According to r²SCAN ΔSCF on r²SCAN+rVV10 geometries, a surface O atom (bonded to H and Si, and to Hf of the adsorbate; donating an H bond to N; level with the adsorbate-free surface's top heavy atom) beside the adsorbed product of the step O-Hf(C5H5)(NMe2)2* + O3 → O-Hf(NMe2)2(C5H5O3)* (earlier: HfCp(NMe2)3 binds at O-H and loses NMe2 as HNMe2) on α-cristobalite SiO2(101) surface with 4.9 single silanol groups per nm² (0.61 nm⁻² coverage) (remark: its lab check passed, but had no case like this; the product may have lower forms) has an O 1s binding energy (referenced to the vacuum level of the adsorbate-free surface, calibrated to one measured line) of 538.65 eV, a XPS chemical shift of O 1s from the substrate component of 0.67 eV, an O 1s initial-state shift vs. the substrate line of 0.76 eV and a relaxation contribution to the O 1s chemical shift with respect to the substrate peak of -0.09 eV. At the HSE06 ΔSCF on r²SCAN+rVV10 geometries level, an O atom (bonded to Mo, and to Hf of the surface) of intact adsorbed MoO2Cl2 on monoclinic HfO2 with a fluorinated (001) face carrying bridging fluorine at an areal density of 7.6 nm⁻² (0.95 nm⁻² coverage) (remark: its lab check passed, but had no case like this; one of several forms of this termination; the surface is metastable, as it has a lower form; partly dissociated, with a bond stretched by over 18%) shows an O 1s binding energy (referenced to the vacuum level of the adsorbate-free surface, calibrated to one measured line) of 536.96 eV and a XPS chemical shift of O 1s from the substrate component of 0.48 eV.